Calculated properties

Crystal, Symmetry, System, Method, Remark, Computed Eg [eV], experiment
tetragonal Ga₂InB₂N₅, I4̄m2, -, PBE0, -, 3.67, -
hexagonal V₃Sb₂Se₃, P6̄2m, uniaxially strained by +1.2% along [0001], PBEsol, -, 0.00, -
1T-MnLi₂O₂, -, -, PBEsol, -, 0.97, -
orthorhombic Zr₂YNaO₆, Amm2, -, r2SCAN, -, 4.02, -
double perovskite AgK₂SbCl₆, -, under 1 GPa pressure, PBEsol, -, 0.98, -
rhombohedral AlInSbAs, R3m, -, PBEsol, doubtful: the gap is so narrow that the bands may be crossed or inverted, 0.03, -
KYOS, Pmm2, -, GW (G₀W₀@PBE), -, 3.23, -
delta-lithium aluminate, -, -, TPSS, -, 6.13, -
orthorhombic GeZnSSe, Amm2, -, r2SCAN+rVV10, -, 0.00, -
layered lithium cobalt oxide, R3̄m, -, HSE03, -, 3.87, -
trigonal MoSeTe, P3̄m1, (0001)-plane biaxial strain: -2.4%, rev-vdW-DF2, -, 0.53, -
tetragonal NbTaRb₂O₆, P4/mmm, sheared by +1.8% between the [110] and [001] axes, HSE06@PBE, -, 3.32, -
orthorhombic Bi₂PbPt₄Sb, Pmm2, (001)-plane biaxial strain: +1.5%, PBE, -, 0.00, -
ferroelectric orthorhombic zirconia, -, -, GW (G₀W₀@PBE), -, 5.36, ZrO2 (phase not stated): band gap 5.8 eV
trigonal TiTa₂C₃, P3̄m1, uniaxially strained by +1.5% along [0001], PBEsol, -, 0.00, -
triclinic titanium dioxide (TiO₂), P1, -, PBEsol, -, 3.59, TiO2 (phase not stated): band gap 3.0 eV (bulk)
MoWTe₄, -, "2D sheet, biaxial in-plane strain ε = -1.6%", HSE06, -, 1.63, -
Cs3Rb3O2Br2, Fmmm, "+3% biaxial strain in the (001) plane, other dimensions held", PBE, -, 0.15, -
In5PAs4, Cm, -, LAK, -, 0.50, -
WMoO6, Pmm2, -, HSE06@PBE, -, 1.81, -
Ga3PAs2, Pmm2, +3% biaxial strain in the (100) plane, HSE06@PBE, -, 1.09, -
InGaAsP, P1, -, HSE03, -, 0.79, -
orthorhombic tin monoxide (SnO), Pmn2₁, uniaxially strained by +2% along [001], GW (G₀W₀@PBE), -, 2.03, "unstrained SnO (P4/nmm): band gap 0.7 eV (indirect, approximate)"
Mg2SSe, P-4m2, +2% biaxial strain in the (001) plane, PBE, -, 2.46, -